Calculated properties

[HSE06 ΔSCF on r2SCAN+rVV10 geometries] hydroxylated monoclinic HfO2(-111) surface (2.3 terminal OH/nm², 2.3 bridging OH/nm²), surface O atom (bonded to Hf, and to Hf of the adsorbate; accepting an H bond from O; level with the adsorbate-free surface's top heavy atom) beside the adsorbed product of the step O-Hf(NMe2)3* + O → O-Hf(NMe2)2(NMeCH2)* + OH (earlier: Hf(NMe2)4 binds at O-H and loses NMe2 as HNMe2), adsorption density 0.76 nm⁻² (remark: its lab check passed, but had no case like this; the product may have lower forms): binding energy E_b of the oxygen 1s level with respect to the vacuum level of the surface without adsorbates (calibrated to one measured line) = 534.88 eV, ΔE_B(O 1s) relative to the substrate line = -0.31 eV